Formula  Case  Theory  Remark  Result
CH3CH(CH3)OH* on F-precovered Rh(111), 9.9 F nm⁻²  1.01 nm² surface supercell  rev-vdW-DF2  -  shortest bond from adsorbate H to surface Rh 2.01 Å; shortest bond from adsorbate O to surface Rh 2.08 Å; longest C-C bond length within the adsorbate 1.52 Å; C-O bond length within the adsorbate 1.48 Å
atomic H adsorbed on Si-terminated MnP-type RhSi(011) (axes b < a < c) precovered with 4.4 CH2CHCH2 per nm²  1.58 nm² cell  rev-vdW-DF2  -  shortest bond from adsorbate H to surface Rh 1.60 Å
atomic H adsorbed on Al/Rh-terminated RhAl(110) precovered with 9.9 F per nm²  1.01 nm² cell  rev-vdW-DF2  the surface itself rearranges; the layer has a lower arrangement that the search missed; the search may have missed a lower arrangement of the layer; may include a further rebuilding of the surface  shortest bond from adsorbate H to surface Rh 1.62 Å; shortest bond from adsorbate H to surface Al 2.02 Å